Simulation summary

PBEsol on r2SCAN+rVV10 geometries gives a free-standing (111) film of 5 cation layers cut from non-polar orthorhombic (Pbcn) HfO2 (indexed on a 4.9 × 5.7 × 5.2 Å cell, with 2 × (O replaced by NH) on each face per 48 Å² cell) (remark: not checked against measurements; it may have no barrier to the lower form; sensitive to the arrangement of H; only metastable) an abs. face-to-face vacuum-level offset of 0.31 eV.
LDA on r2SCAN+rVV10 geometries predicts that an unsupported 8-cation-layer ZrO$_{2}$ (110) slab cleaved from the monoclinic P21/c phase (each surface carrying 3 added NH$_{3}$ per 39 Å²) (remark: not checked against measurements; some molecules are loosely bound and turn easily; sensitive to the arrangement of H) has an abs. face-to-face vacuum-level offset of 0.00 eV.
HSE06 on r2SCAN+rVV10 geometries gives a free-standing (001) slab of tetragonal (P42/nmc) Hf$_{0.5}$Zr$_{0.5}$O$_{2}$ with 6 cation layers (hkl relative to a 3.6 Å × 3.6 Å × 5.2 Å cell, alternating Hf and Zr cation planes, each surface covered with 1 H$_{2}$O per 26 Å² cell) (remark: not checked against measurements; the film left that phase as it relaxed, and what it became depends on the search; sensitive to the arrangement of H) an abs. face-to-face vacuum-level offset of 0.20 eV.
r2SCAN on r2SCAN+rVV10 geometries predicts that a substrate-free alpha-Al$_{2}$O$_{3}$ film (R$\bar{3}$c corundum) with (01$\bar{1}$2) orientation and 8 layers of cations (H$_{2}$O adsorbed on both surfaces at 3 per 24 Å² each, indexed to lattice parameters 4.8, 4.8 and 13.0 Å) (remark: not checked against measurements; some molecules are loosely bound and turn easily; sensitive to the arrangement of H) has an abs. face-to-face vacuum-level offset of 0.00 eV.